Calculated properties

a (100)-oriented Fe5Ni7 surface [C2/m, #12] (slab thickness = 5.3 Å) was studied in PBEsol+SOC, where its work function equals 4.75 eV.
Within DFT (PBEsol), a (110)-oriented Sc5RuPd4 surface [P4/mmm, #123] (slab thickness = 6.9 Å) is found to have a work function of 3.86 eV.
The (100) surface of RbK2OsO4 [I-4m2] (9.5 Å film) was studied in r2SCAN meta-GGA, where its work function equals 3.60 eV.
a (110)-oriented CaYPt2 surface [Fm-3m, #225] (slab thickness = 7.3 Å) was studied in r2SCAN+SOC, where its work function equals 3.24 eV.
a (100)-oriented Ca2MgNi2 surface [Immm, #71] (slab thickness = 8.3 Å) was studied in DFT (PBEsol), where its work function equals 3.19 eV.
Within HSEsol, a (001)-oriented CoNi2Se4 surface [C2/m, #12] (slab thickness = 15.9 Å) is found to have a work function of 5.34 eV.
Within vdW-DF-C09, a (10-11)-oriented Rh3Sn4 surface [R-3m, #166] (slab thickness = 7.0 Å) is found to have a work function of 4.28 eV.
Within DFT (PBEsol), a (110)-oriented La2IrPd surface [P4/mmm, #123] (slab thickness = 7.6 Å) is found to have a work function of 3.03 eV.
a (110)-oriented HfTa3WC5 surface [I4mm, #107] (slab thickness = 6.7 Å) was studied in rev-vdW-DF2, where its work function equals 3.93 eV.
a (110)-oriented Fe3Co3Pt2Ni2 surface [P4mm, #99] (slab thickness = 7.9 Å) was studied in DFT (PBEsol), where its work function equals 5.13 eV.
a (001)-oriented Co2Cu2Al surface [I4/mmm, #139] (slab thickness = 14.2 Å) was studied in DFT-LDA, where its work function equals 4.59 eV.
a (100)-oriented La3FeC3 surface [Cmcm, #63] (slab thickness = 8.6 Å) was studied in DFT (PBEsol), where its work function equals 2.49 eV.
a (001)-oriented Sr2Bi3 surface [Pnna, #52] (slab thickness = 9.9 Å) was studied in HSE06 hybrid DFT, where its work function equals 3.16 eV.
The (110) surface of HfTi2V2N5 [I4/mmm] (8.5 Å film) was studied in r2SCAN meta-GGA, where its work function equals 2.77 eV.
The (11-20) surface of GdPtP [P-6m2] (8.2 Å film) was studied in r2SCAN meta-GGA, where its work function equals 3.85 eV.
Within HSE06 hybrid DFT, a (110)-oriented MgTiIrGa surface [F-43m, #216] (slab thickness = 6.6 Å) is found to have a work function of 3.97 eV.
Within r2SCAN meta-GGA, a (110) slab of MgInSnBi (around 7 Å in thickness, indices relative to the ordered structure's axes) is found to have a work function of 4.10 eV.
Within HISS, a (001)-oriented Zn2ZrGe2 surface [Cmcm, #63] (slab thickness = 3.8 Å) is found to have a work function of 4.40 eV.
Within WC, the (110) surface of VCrRuGa [F-43m] (8.4 Å film) (remark: doubtful) is found to have a work function of 4.46 eV.
a (001)-oriented SrMgAg surface [Pnma, #62] (slab thickness = 8.8 Å) was studied in r2SCAN+D4, where its work function equals 2.54 eV.
a (100)-oriented Sn3Sb2As surface [I4/mmm, #139] (slab thickness = 8.5 Å) was studied in HSE12, where its work function equals 4.98 eV.
Within DFT (PBEsol), a (100)-oriented Ba2Sc2Sb2P surface [I4/mmm, #139] (slab thickness = 12.3 Å) is found to have a work function of 2.91 eV.
a (001)-oriented Ti2In surface [Cmcm, #63] (slab thickness = 12.0 Å) was studied in DFT (PBEsol), where its work function equals 4.46 eV.
Within DFT (PBEsol), a (010)-oriented SnSi3CGe3 surface [Amm2, #38] (slab thickness = 20.6 Å) is found to have a work function of 4.59 eV.